Task: estimate the DFT (r2SCAN) result for Gd<sub>2</sub>CCl (R-3m, #166) (remark: metallic, and in good metals electrons carry most of the heat).
Answer: electronic thermal conductivity at room temperature from the Wiedemann–Franz law (PBEsol) 24 W/(m K), B/G 1.52, longitudinal speed of sound 4.29 km/s, transverse sound velocity 2.54 km/s, average acoustic velocity 2.81 km/s, θ<sub>D</sub> 307 K and minimum lattice contribution to the thermal conductivity 0.70 W/(m K)

Q: What does r2SCAN+rVV10 give for KI<sub>2</sub>Br<sub>6</sub> (C2/c, #15)?
A: The minimum Br–Br interatomic distance is 2.58 Å, the shortest I–Br distance is 2.64 Å and the shortest K–Br distance is 3.39 Å.

Task: estimate the DFT (r2SCAN) result for Ni7Ge2Si (I4/mmm).
Answer: interband part of Im ε(ω) at a photon energy of 0.5 eV 73, interband part of Im ε(ω) at a photon energy of 0.75 eV 55, interband part of Im ε(ω) at a photon energy of 1 eV 43, interband part of Im ε(ω) at a photon energy of 1.25 eV 40, interband part of Im ε(ω) at a photon energy of 1.5 eV 32 and interband part of Im ε(ω) at a photon energy of 2 eV 17

Task: estimate the DFT (r2SCAN) result for Y4Ni3Pt (Pm).
Answer: Y 4d contribution to N(E<sub>F</sub>) in states per eV per Y atom 0.81, Ni 3d contribution to N(E<sub>F</sub>) in states per eV per Ni atom 0.32 and Pt 5d contribution to N(E<sub>F</sub>) in states per eV per Pt atom 0.13

Task: estimate the r2SCAN+rVV10 result for Ta<sub>2</sub>VSe<sub>6</sub> (tantalum vanadium selenide) (C2/m, #12).
Answer: magnitude of m<sub>s</sub>(V) with SOC 1.95 μ_B

Q: What does DFT (r2SCAN) give for PbTiO<sub>3</sub> (lead titanium oxide) (P2<sub>1</sub>/c, #14)?
A: The hole effective mass along [010] is 0.93 m0, the m* of holes at 6° from the c-axis is 1.1 m0 and the m<sub>h</sub> at 6° to the (100) plane normal is 3.8 m0.

Q: What does DFT (r2SCAN) give for Pt<sub>8</sub>Al<sub>2</sub>Si (platinum aluminum silicide) (C2/m, #12)?
A: The intensity reflection coefficient at 450 nm is 53 %, the intensity reflection coefficient at 550 nm is 58 %, the intensity reflection coefficient at 633 nm is 58 % and the intensity reflection coefficient at 650 nm is 58 %.

Q: What does DFT (r2SCAN) give for ordered CaCu<sub>2</sub>In<sub>0.5</sub>Ga<sub>1.5</sub> (P-4m2, #115)?
A: The 400–700 nm absorption cross section per volume of a sphere in water in the small-particle limit is 28 μm²/μm³ and the 700–1350 nm absorption cross section per volume of a sphere in water in the small-particle limit is 3.8 μm²/μm³.

Q: What does r2SCAN+U+rVV10 give for MnAl2I8 (C2/m)?
A: The largest local spin moment inside an integration sphere is 4.62 μ_B.

Q: What does DFT (r2SCAN) give for Ca<sub>2</sub>NiGa<sub>3</sub> intermetallic (P6<sub>3</sub>/mmc, #194)?
A: The average QTAIM atomic volume of Ca is 13.8 Å3, the average QTAIM atomic volume of Ni is 18.5 Å3 and the average QTAIM atomic volume of Ga is 21.8 Å3.

Task: estimate the r2SCAN+rVV10 shifted to the HSE06 gap result for CsNpSnSe3 (P21/m).
Answer: principal index of refraction at λ = 589 nm with vibration direction 23° from c 2.49, RI at 589 nm (vibration direction 42° from a) 2.88 and refractive index n along [010] at λ = 589 nm 3.06

Q: What does r2SCAN+rVV10 give for K<sub>2</sub>Pu<sub>2</sub>SnS<sub>6</sub> (potassium plutonium tin sulfide) (C2/m, #12)?
A: The average QTAIM atomic volume of K is 22.1 Å3, the average QTAIM atomic volume of Pu is 20.6 Å3, the average QTAIM atomic volume of Sn is 15.3 Å3 and the average QTAIM atomic volume of S is 33.0 Å3.

Task: estimate the DFT (r2SCAN) result for ZrIr<sub>4</sub>Zn<sub>2</sub>Ge (zirconium iridium zinc germanide) (P4/mmm, #123) (remark: metallic, and in good metals electrons carry most of the heat).
Answer: B/G 2.71, longitudinal speed of sound 4.81 km/s, transverse sound velocity 2.39 km/s, average acoustic velocity 2.68 km/s, θ<sub>D</sub> 326 K and minimum lattice contribution to the thermal conductivity 0.89 W/(m K)

Q: What does DFT (r2SCAN) give for half-Heusler DyNiSb?
A: The mean Bader charge on dysprosium atoms is 1.51 e, the mean Bader charge on nickel atoms is -0.71 e and the mean Bader charge on antimony atoms is -0.81 e.

Q: What does r2SCAN+rVV10 give for Tl<sub>2</sub>ScPaSe<sub>4</sub> (thallium scandium protactinium selenide) (P2/m, #10)?
A: The mean Bader charge on thallium atoms is 0.54 e, the mean Bader charge on scandium atoms is 1.73 e, the mean Bader charge on protactinium atoms is 1.91 e and the mean Bader charge on selenium atoms is -1.18 e.

Task: estimate the DFT (r2SCAN) result for SrAu2Zn6 (P4/mmm).
Answer: gold 5d occupation number per atom 9.8, occupied Au 5d band center relative to the Fermi level -4.84 eV, zinc 3d occupation number per atom 10 and occupied Zn 3d band center relative to the Fermi level -7.74 eV

Q: What does r2SCAN+rVV10 give for rock-salt YSb (Fm-3m, #225)?
A: The G is 41.3 GPa, the Young's modulus (Y) is 102 GPa, the Poisson's ratio (μ) is 0.24, the theoretical density is 5.92 g/cc, the inverse volume compressibility is 65.9 GPa and the Ranganathan–Ostoja-Starzewski anisotropy index is 1.1.
Experiment gives YSb (Fm-3m) a density of 5.97 g/cm³ (298 K) and a bulk modulus of 66 GPa (NaCl type).

Q: What does DFT (r2SCAN) give for Zr<sub>3</sub>Rh<sub>2</sub>IrZn<sub>3</sub> intermetallic (P-62m, #189)?
A: The ΔH<sub>f</sub> is -0.66 eV/atom.

Task: estimate the r2SCAN+U result for K<sub>3</sub>Mg<sub>2</sub>CoF<sub>9</sub> (potassium magnesium cobalt fluoride) (P-3m1, #164).
Answer: site-projected magnetic moment of Co 2.65 μ_B

Q: What does DFT (r2SCAN) give for Ti<sub>3</sub>C (titanium carbide) (Immm, #71)?
A: The ρ × λ (worst axis) is 15.4 ×10⁻¹⁶ Ω m².

Q: What does DFT (r2SCAN) give for Mn3Al2B2 (Cmmm)?
A: The computed energy gap is 0.00 eV.

Task: estimate the DFT (r2SCAN) result for CaLa2Pt (R3m).
Answer: μ_0M_s 0.009 T and degree of spin polarisation at the Fermi energy 13 %

Q: What does r2SCAN+U give for Gd5Mo2O12 (P1)?
A: The mean Bader charge on gadolinium atoms is 2.17 e, the mean Bader charge on molybdenum atoms is 2.41 e and the mean Bader charge on oxygen atoms is -1.31 e.

Task: estimate the r2SCAN+rVV10 shifted to the HSE06 gap result for Tl<sub>3</sub>Ac<sub>2</sub>PuSe<sub>6</sub> (thallium actinium plutonium selenide) (C2/m, #12).
Answer: computed offset of the absorption onset above the band gap 0.71 eV, direct-transition absorption onset at α = 10 × 10⁴ cm⁻¹ 3.76 eV, α<sub>direct</sub> at λ = 589 nm 0.00 per μm and ideal PCE at 0.5 μm absorber thickness (direct transitions only) 6.5 %

Q: What does DFT (r2SCAN) give for CrZn7 (Fm-3m)?
A: The d ln μ/d ln V of the magnetic moment μ is 1.01 and the inverse volume compressibility is 90.3 GPa.

Task: estimate the DFT (r2SCAN) result for PdF<sub>4</sub> (palladium fluoride) (P2<sub>1</sub>2<sub>1</sub>2<sub>1</sub>, #19).
Answer: energy separation between the two highest valence bands 0.00 eV

Task: estimate the DFT (r2SCAN) result for ordered Cs<sub>0.5</sub>Rb<sub>0.5</sub>N<sub>3</sub> (I422, #97).
Answer: average QTAIM atomic volume of Cs 35.4 Å3, average QTAIM atomic volume of Rb 28.4 Å3 and average QTAIM atomic volume of N 16.5 Å3

Q: What does DFT (r2SCAN) give for Ca<sub>3</sub>Al<sub>2</sub>N<sub>4</sub> (calcium aluminum nitride) (P2<sub>1</sub>2<sub>1</sub>2<sub>1</sub>, #19)?
A: The ΔH<sub>f</sub> is -1.34 eV/atom.

Task: estimate the hybrid DFT (HSE06) result for RaLaMgRuO<sub>6</sub> (I-4, #82).
Answer: computed energy gap 2.50 eV

Q: What does DFT (r2SCAN) give for ScCu<sub>2</sub>Zn<sub>10</sub> intermetallic (Fmmm, #69)?
A: The spectral position of the reflectivity minimum is 530 nm and the R<sub>min</sub> at the reflectivity dip is 56 %.

Task: estimate the DFT (r2SCAN) result for ordered Ag<sub>7</sub>In<sub>0.5</sub>Al<sub>0.5</sub> (Amm2, #38).
Answer: minimum Ag–Ag interatomic distance 2.87 Å, shortest Ag–Al distance 2.89 Å and shortest Ag–In distance 2.90 Å

Q: What does DFT (r2SCAN) give for Ca<sub>4</sub>IrGa<sub>12</sub> intermetallic (Im-3m, #229)?
A: The mean Bader charge on calcium atoms is 1.30 e, the mean Bader charge on iridium atoms is -1.36 e and the mean Bader charge on gallium atoms is -0.32 e.